First-principles data

compound & system & method & remark & result \\
\hline
gaseous PCl2(NiPr2) & name: dichloro(diisopropylamino)phosphine & ωB97M-V//ωB97X-D3(BJ) & - & N 2p character of the vertically ionized orbital 63 %; C 2p character of the vertically ionized orbital 16 %; Cl 3p character of the vertically ionized orbital 12 %; RMS radius of the orbital vacated by vertical ionization 1.8 Å \\
diffusion of Ta along the (11-21)[1-100] symmetric tilt GB in hcp Ru & - & RPBE & the same calculation in r2SCAN missed its lab check & segregation energy referenced to the solute's lowest-energy site in bulk Ru (negative values favor segregation) -0.30 eV \\